Computed values

formula; case; method; remark; result
amorphous InGaZnO4; "O atom (neighbours Ga at 1.81 Å (which has 4 O), Zn at 1.93 Å (5 O), Zn at 2.01 Å (3 O); 2.6 Å from the defect) at interstitial H (charge -1; as H on metal; nearest metals Zn at 1.6 Å, Zn at 1.8 Å, Ga at 2.6 Å, Zn at 2.7 Å and In at 3.2 Å)"; LAK on r2SCAN geometries; "such values missed their lab check; a learned potential made the glass; usually not the lowest form at this charge"; "¹⁷O C_Q 4.50 MHz; EFG tensor asymmetry 0.74"
Si0.5Ge0.5(100)-(2×1), with one Cl on each dimer atom versus amorphous SiO2 with 4.1 OH per nm²; initial uptake of methylsilane with no inhibitor, precursor at 10 Pa; transition-state theory on rev-vdW-DF2//r2SCAN+rVV10 (no better than guessing on published processes); "this method missed its lab check on sticking probabilities; first steps on ideal surfaces, not a film's selectivity; one patch of a glass that a learned potential made; the limits are for a further step that takes 1 s or no time; the slab has a lower form; this approach missed its lab check on selectivity"; "lower-bound Δlog₁₀(uptake rate) at 400 °C (Cl-terminated SiGe minus SiO₂) -9.1; lower-bound Δlog₁₀(uptake rate) at 500 °C (Cl-terminated SiGe minus SiO₂) -9.6; lower-bound Δlog₁₀(uptake rate) at 600 °C (Cl-terminated SiGe minus SiO₂) -9.9; upper bound on log10 of the uptake rate ratio of Cl-terminated SiGe to SiO₂ at 400 °C 0.3; upper bound on log10 of the uptake rate ratio of Cl-terminated SiGe to SiO₂ at 500 °C 0.3; upper bound on log10 of the uptake rate ratio of Cl-terminated SiGe to SiO₂ at 600 °C 0.4"